YInSe3 (space group P3m1) was studied in r²SCAN+rVV10, where its electron mass (in the ab plane) equals 0.20 m_e and its electron mass (along c) equals 0.22 m_e. calcium iron oxide (Ca2Fe2O5) (space group Fmmm) was studied in r²SCAN+U, where its electron mass (along a) equals 3.5 m_e, its electron mass (along b) equals 4.9 m_e and its electron mass (along c) equals 6.3 m_e. silver cobalt fluoride (AgCoF4) (space group Cmmm) was studied in r²SCAN+U, where its electron mass (along b) equals 2.1 m_e and its electron mass (along c) equals 16 m_e. silver indium zirconium sulfide (AgInZrS4) (space group Imma) was studied in r2SCAN, where its electron mass (along b) equals 0.34 m_e, its electron mass (along c) equals 0.51 m_e and its electron mass (along a) equals 0.58 m_e. Within r²SCAN+rVV10, strontium calcium cerium arsenide (SrCaCe2As4) (space group P2/m) is found to have an electron mass (along b) of 37 m_e. Within r2SCAN, sodium barium iron nitride (NaBa2Fe2N3) (space group C2/c) is found to have an electron mass (at 21° from [10−1]) of 1.1 m_e, an electron mass (along b) of 3.1 m_e and an electron mass (at 22° from the normal to the bc plane) of 6.3 m_e. Within r2SCAN, Mn(BH4)2 (space group I41/acd) is found to have an electron mass (in the ab plane) of 13 m_e and an electron mass (along c) of 4.7 m_e. Within r2SCAN, β-Li2SO4 is found to have an electron mass (at 9° from a) of 0.63 m_e, an electron mass (along b) of 0.64 m_e and an electron mass (at 9° from the normal to the ab plane) of 0.66 m_e. Within r2SCAN, AgHfO(PO4) (space group C2/c) is found to have an electron mass (along b) of 0.43 m_e, an electron mass (at 5° from a) of 0.60 m_e and an electron mass (at 5° from the normal to the ab plane) of 0.64 m_e. Within r2SCAN, lanthanum manganese nitride (La2MnN3) (space group Immm) is found to have an electron mass (along c) of 0.63 m_e, an electron mass (along a) of 0.76 m_e and an electron mass (along b) of 3.3 m_e. Within r2SCAN, BaSc2(SeO3)4 (space group P-1) is found to have an electron mass (at 33° from the normal to the bc plane) of 2.3 m_e, an electron mass (at 28° from the normal to the ab plane) of 2.6 m_e and an electron mass (at 17° from b) of 5.3 m_e. sodium strontium bromide (Na4SrBr6) (space group Cmcm) was studied in r²SCAN+rVV10, where its electron mass (along a) equals 0.31 m_e, its electron mass (along c) equals 0.34 m_e and its electron mass (along b) equals 0.37 m_e. LuCuB5O10 (space group Ibam) was studied in r2SCAN, where its electron mass (along b) equals 25 m_e and its electron mass (along c) equals 36 m_e. Within r2SCAN, K3PO4 (space group Pnma) is found to have an electron mass (along c) of 0.54 m_e, an electron mass (along a) of 0.58 m_e and an electron mass (along b) of 0.59 m_e. Within r²SCAN+U+rVV10, sodium thallium nickel bromide (Na3Tl3NiBr8) (space group R-3m) is found to have an electron mass (in the ab plane) of 5.2 m_e and an electron mass (along c) of 4.9 m_e. C8H10ClN3O2 (space group P-1) was studied in r²SCAN+rVV10, where its electron mass (along a) equals 1.9 m_e and its electron mass (at 10° from [1−1−1]) equals 48 m_e.